formula; symmetry; system; method; remark; result
reaction of Al(CH3CH(CH2)CH3)3Br* with TaBr4* to form Al(CH3CH(CH2)CH3)2Br* and Ta(CH3CH(CH2)CH3)Br4* on aluminum-terminated Al3Ta(110); -; -; harmonic transition-state theory on rev-vdW-DF2; "this method missed its lab check on barriers; a much lower path may exist"; "200 °C forward rate constant per site at unit coverages, log10(k/s⁻¹) -7.4; 300 °C forward rate constant per site at unit coverages, log10(k/s⁻¹) -4.1; 400 °C forward rate constant per site at unit coverages, log10(k/s⁻¹) -1.7; log10 k_b (s⁻¹ per site, unit coverages) at 300 °C 3.0"
reaction Hf(CH3O)(MeCp)2(CH3)(NH)* → Hf(CH3O)(MeCp)2(NH)* + CH3* on Hf/N-terminated HfN(100); -; -; RPBE//rev-vdW-DF2; -; activation energy from the adsorbed reactant 0.61 eV
surface step Ni(CO)4(ads) → Ni(CO)3(ads) + CO(ads) on Al/Ni-terminated NiAl(110) with a preadsorbed CH3CH(CH2)CH3 coverage of 2.1 nm⁻²; -; slab cell with a surface area of 0.94 nm²; harmonic transition-state theory on rev-vdW-DF2; "this method missed its lab check on clean surfaces' barriers; no saddle, as the path falls straight to the products; may be too fast, as any rise to the separated fragments isn't counted"; log10 of the unblocked reaction probability per gas-surface encounter at 300 °C (no blocking by the layer) 0.0
cubic BAs; -; lithium-on-boron substitution, under the most favourable growth conditions for the dopant, Δμ_Li = -1.27 eV and Δμ_B = -0.24 eV relative to the elemental phases; r2SCAN with HSE06 band edges; not checked against measurements; "ΔE_f(q = 0) with the Fermi energy at the VBM 3.44 eV; ΔE_f(q = -1) with the Fermi energy at the VBM 3.90 eV; ΔE_f(q = -2) with the Fermi energy at the VBM 4.91 eV; energy of defect formation with the Fermi level at the gap centre 2.99 eV"
N at the Σ17 (530)[001] symmetric tilt grain boundary in bcc W; -; most stable interstitial site, one solute atom per 0.88 nm²; r²SCAN; this method missed its lab check; segregation energy from interstitial solution in bulk tungsten (negative when the solute is bound) -2.59 eV
amorphous oxide with a metal composition of In:Ga:Zn = 1:4:1; -; "O atom (bonded to 1 In, 1 Ga and 1 Zn; 3.82 Å from the defect) at interstitial H (charge +1; as a hydroxyl; nearest metals Ga at 2.4 Å, In at 2.7 Å, Ga at 3.0 Å, Zn at 3.1 Å and Ga at 3.4 Å)"; r²SCAN; "such values missed their lab check; a learned potential made the glass"; "¹⁷O quadrupole coupling constant (C_Q) 4.59 MHz; quadrupolar asymmetry 0.32"
HI* → H* + I* on PF3-precovered Ru(0001) (2.9 PF3/nm²); -; slab cell with a surface area of 1.02 nm²; optB88-vdW//rev-vdW-DF2; not checked against measurements; ΔE of reaction with adsorbates at infinite separation -2.07 eV
baddeleyite-type HfO2; -; interstitial tungsten, spin state with total moment 1 μB for defect charge +1 and 0 μB for defect charge 0; DD-r2SCAN; the spin is unsure; "(+/0) defect level above the top of the valence band 5.05 eV; (+/0) defect level below the bottom of the conduction band 1.53 eV"
transition state for the insertion reaction SiCl(CH3)3 + GeH2 → CH3GeH2SiCl(CH3)CH3 in the gas phase; -; reaction path with spin multiplicity 1; ωB97X-D3(BJ); -; "length of the breaking Si–C bond 2.15 angstrom; Mayer bond order (MBO) of the Si–C bond being broken 0.63; Si-Ge distance (forming bond) 2.42 angstrom; Mayer bond order of the forming Si-Ge bond 0.73; Ge-C distance (forming bond) 2.30 angstrom; Mayer bond order of the forming Ge-C bond 0.51"
Ni at the coincidence interface of Ru(0001) with TiN(001); -; one solute atom per 1.01 nm², matched at 16:11 surface cells, rotated by 4.3°, TiN strained by 3.1% and -0.2%; r²SCAN; "not checked against measurements; an idealized interface, with no sites tried inside the TiN"; fracture-surface segregation energy of a solute from a substitutional site in bulk Ru to the TiN fracture surface, negative if bound 1.62 eV
the aqueous cleavage of the Sc-O bond of Sc(OH)2(H2O)-OSc(OH)2(H2O) (a cluster model of Sc2O3) by H2O2 (keeping its O-O bond); -; 3 further explicit waters, etchant at 1 mol/L, a path on which the metal first binds the new group; ωB97M-V/C-PCM//B3LYP-D4; "this method missed its lab check; the metal has fewer neighbors than in many solids, so may react far more easily than its film; the metal may hold too few waters; ωB97M-V's barriers on metals are below measured ones; forms with a further bridge, which can be much lower, were left out"; "largest free energy barrier at 25 °C measured from the reactants or any preceding on- or off-pathway minimum 42.4 kJ/mol; log10 of the Eyring rate constant per bond (s⁻¹) at 25 °C and 1 M etchant 5.4"
Ti5Si3; P63/mcm; vacancy-mediated iridium diffusion, occupying the Ti lattice site, associated with a missing Ti atom; PBEsol on r2SCAN geometries; "not checked against measurements; activation energies built on it missed their lab check"; "migration barrier E_m (∥ [001]) 3.04 eV; upper bound on the 3D migration barrier 3.55 eV; energy of the highest solute–vacancy exchange transition state above the lowest-energy solute–vacancy pair 2.71 eV"